Simulation summary

Compound, System, Method, Remark, Result
hydrogen on the oxygen site in an amorphous HfO2/amorphous SiO2 stack between TiN(001) electrodes with 1.7 excess oxygen atoms per nm², "2.1 Å from the electrode's outermost atomic layer at interface 2 with the amorphous SiO2, bonded to 1 Si plus 1 Ti, 8.6×10¹³ cm⁻²", LAK, one site in one model; not checked against measurements, "formation energy with E_F at the electrode Fermi level, relative to H2 and O2 molecules 4.43 eV"
Mo-site Hf in the Mo(110)/a-Al2O3/Mo(110) junction enriched in O by 6.2 atoms/nm², "electrode surface layer at interface 1, local coordination 6×Mo + 3×O, areal concentration 8.9×10¹³ cm⁻²", LAK, one site in one model; not checked against measurements, formation energy at the electrode's Fermi level (against hcp Hf and bcc Mo) -2.29 eV